First-principles data

- interstitial B in amorphous Ti37Al27C36, initially placed in the largest voids and relaxed, averaged over sites: RPBE on r2SCAN geometries (remark: the same calculation in r2SCAN missed its lab check; a learned potential made the glass; the glass settled further at some sites; single hops understate the barrier to diffusion) energy barrier of the most facile single hop 1.09 eV, formation energy of the saddle-point configuration of the lowest-barrier hop, with μ_B = E(bulk B) 1.15 eV
- interstitial Cu in amorphous Ti37Al27C36, initially placed in the largest voids and relaxed, averaged over sites: PBEsol on r2SCAN geometries (remark: the same calculation in r2SCAN missed its lab check; a learned potential made the glass; other atoms move most in some hops; single hops understate the barrier to diffusion) energy barrier of the most facile single hop 1.08 eV, formation energy of the saddle-point configuration of the lowest-barrier hop, with μ_Cu = E(bulk Cu) 0.81 eV
- an extra W atom in amorphous Ru37Ta37N26, relaxed from the largest voids, mean over sites: PBEsol on r2SCAN geometries (remark: the same calculation in r2SCAN missed its lab check; a learned potential made the glass; single hops understate the barrier to diffusion) energy barrier of the most facile single hop 1.82 eV, formation energy of the saddle-point configuration of the lowest-barrier hop, with μ_W = E(bulk W) 2.75 eV
- interstitial Cu in amorphous W2C, initially placed in the largest voids and relaxed, averaged over sites: RPBE on r2SCAN geometries (remark: the same calculation in r2SCAN missed its lab check; a learned potential made the glass; other atoms move most in some hops; the glass settled further at some sites; single hops understate the barrier to diffusion) energy barrier of the most facile single hop 2.05 eV, formation energy of the saddle-point configuration of the lowest-barrier hop, with μ_Cu = E(bulk Cu) 2.95 eV
- interstitial Zr in amorphous Ta2N, initially placed in the largest voids and relaxed, averaged over sites: DFT-r2SCAN (remark: this method missed its lab check; a learned potential made the glass; other atoms move most in some hops; the glass settled further at some sites; single hops understate the barrier to diffusion) energy barrier of the most facile single hop 2.49 eV, formation energy of the saddle-point configuration of the lowest-barrier hop, with μ_Zr = E(bulk Zr) 1.83 eV
- interstitial Bi in amorphous Ta2N, initially placed in the largest voids and relaxed, averaged over sites: RPBE on r2SCAN geometries (remark: the same calculation in r2SCAN missed its lab check; a learned potential made the glass; the glass settled further at some sites; single hops understate the barrier to diffusion) energy barrier of the most facile single hop 2.54 eV, formation energy of the saddle-point configuration of the lowest-barrier hop, with μ_Bi = E(bulk Bi) 3.70 eV
- interstitial Rh in amorphous Pd80Si20, initially placed in the largest voids and relaxed, averaged over sites: PBEsol on r2SCAN geometries (remark: the same calculation in r2SCAN missed its lab check; a learned potential made the glass; single hops understate the barrier to diffusion) energy barrier of the most facile single hop 0.97 eV
- interstitial W in amorphous Ta36Si14N50, initially placed in the largest voids and relaxed, averaged over sites: PBEsol on r2SCAN geometries (remark: the same calculation in r2SCAN missed its lab check; a learned potential made the glass; the glass settled further at some sites; a lower path may be missing; single hops understate the barrier to diffusion) energy barrier of the most facile single hop 1.89 eV, formation energy of the saddle-point configuration of the lowest-barrier hop, with μ_W = E(bulk W) 2.69 eV
- an extra Ir atom in amorphous W39Si23N38, relaxed from the largest voids, mean over sites: PBEsol on r2SCAN geometries (remark: the same calculation in r2SCAN missed its lab check; a learned potential made the glass; the glass settled further at some sites; single hops understate the barrier to diffusion) energy barrier of the most facile single hop 1.66 eV, formation energy of the saddle-point configuration of the lowest-barrier hop, with μ_Ir = E(bulk Ir) 1.85 eV
- interstitial Mo in amorphous W64B20N16, initially placed in the largest voids and relaxed, averaged over sites: PBEsol on r2SCAN geometries (remark: the same calculation in r2SCAN missed its lab check; a learned potential made the glass; single hops understate the barrier to diffusion) energy barrier of the most facile single hop 2.42 eV, formation energy of the saddle-point configuration of the lowest-barrier hop, with μ_Mo = E(bulk Mo) 2.83 eV
- interstitial Zr in amorphous Ti42C17N41, initially placed in the largest voids and relaxed, averaged over sites: RPBE on r2SCAN geometries (remark: the same calculation in r2SCAN missed its lab check; a learned potential made the glass; other atoms move most in some hops; single hops understate the barrier to diffusion) energy barrier of the most facile single hop 1.16 eV, formation energy of the saddle-point configuration of the lowest-barrier hop, with μ_Zr = E(bulk Zr) -0.39 eV
- interstitial Na in amorphous Ta50Si20N30, initially placed in the largest voids and relaxed, averaged over sites: DFT-r2SCAN (remark: this method missed its lab check; a learned potential made the glass; some hops don't start from their lowest state; single hops understate the barrier to diffusion) energy barrier of the most facile single hop 1.91 eV, formation energy of the saddle-point configuration of the lowest-barrier hop, with μ_Na = E(bulk Na) 2.94 eV
- interstitial Rh in amorphous Ir45Ta55, initially placed in the largest voids and relaxed, averaged over sites: DFT-r2SCAN (remark: this method missed its lab check; a learned potential made the glass; single hops understate the barrier to diffusion) energy barrier of the most facile single hop 1.47 eV
- interstitial Sn in amorphous Ta36Si14N50, initially placed in the largest voids and relaxed, averaged over sites: DFT-r2SCAN (remark: this method missed its lab check; a learned potential made the glass; other atoms move most in some hops; the glass settled further at some sites; single hops understate the barrier to diffusion) energy barrier of the most facile single hop 2.48 eV, formation energy of the saddle-point configuration of the lowest-barrier hop, with μ_Sn = E(bulk Sn) 4.38 eV
- interstitial Ru in amorphous Ta4N, initially placed in the largest voids and relaxed, averaged over sites: DFT-r2SCAN (remark: this method missed its lab check; a learned potential made the glass; single hops understate the barrier to diffusion) energy barrier of the most facile single hop 1.94 eV, formation energy of the saddle-point configuration of the lowest-barrier hop, with μ_Ru = E(bulk Ru) 1.23 eV
- interstitial W in amorphous Ti47N33O20, initially placed in the largest voids and relaxed, averaged over sites: RPBE on r2SCAN geometries (remark: the same calculation in r2SCAN missed its lab check; a learned potential made the glass; single hops understate the barrier to diffusion) energy barrier of the most facile single hop 1.61 eV, formation energy of the saddle-point configuration of the lowest-barrier hop, with μ_W = E(bulk W) 4.18 eV
- interstitial Rh in amorphous Ta40W35Si25, initially placed in the largest voids and relaxed, averaged over sites: PBEsol on r2SCAN geometries (remark: the same calculation in r2SCAN missed its lab check; a learned potential made the glass; other atoms move most in some hops; the glass settled further at some sites; single hops understate the barrier to diffusion) energy barrier of the most facile single hop 1.28 eV, formation energy of the saddle-point configuration of the lowest-barrier hop, with μ_Rh = E(bulk Rh) 0.80 eV
- interstitial Cu in amorphous Ru70Ta30, initially placed in the largest voids and relaxed, averaged over sites: RPBE on r2SCAN geometries (remark: the same calculation in r2SCAN missed its lab check; a learned potential made the glass; single hops understate the barrier to diffusion) energy barrier of the most facile single hop 1.30 eV
- interstitial In in amorphous TaN, initially placed in the largest voids and relaxed, averaged over sites: RPBE on r2SCAN geometries (remark: the same calculation in r2SCAN missed its lab check; a learned potential made the glass; single hops understate the barrier to diffusion) energy barrier of the most facile single hop 3.21 eV, formation energy of the saddle-point configuration of the lowest-barrier hop, with μ_In = E(bulk In) 5.24 eV
- interstitial Rh in amorphous Hf41Si11N48, initially placed in the largest voids and relaxed, averaged over sites: PBEsol on r2SCAN geometries (remark: the same calculation in r2SCAN missed its lab check; a learned potential made the glass; single hops understate the barrier to diffusion) energy barrier of the most facile single hop 1.45 eV, formation energy of the saddle-point configuration of the lowest-barrier hop, with μ_Rh = E(bulk Rh) 0.76 eV
- interstitial Ge in amorphous WN, initially placed in the largest voids and relaxed, averaged over sites: RPBE on r2SCAN geometries (remark: the same calculation in r2SCAN missed its lab check; a learned potential made the glass; some hops end in hardly any well; single hops understate the barrier to diffusion) energy barrier of the most facile single hop 1.57 eV, formation energy of the saddle-point configuration of the lowest-barrier hop, with μ_Ge = E(bulk Ge) 2.98 eV
- interstitial Ag in amorphous Ti47N33O20, initially placed in the largest voids and relaxed, averaged over sites: PBEsol on r2SCAN geometries (remark: the same calculation in r2SCAN missed its lab check; a learned potential made the glass; other atoms move most in some hops; some hops don't start from their lowest state; single hops understate the barrier to diffusion) energy barrier of the most facile single hop 1.29 eV, formation energy of the saddle-point configuration of the lowest-barrier hop, with μ_Ag = E(bulk Ag) 3.53 eV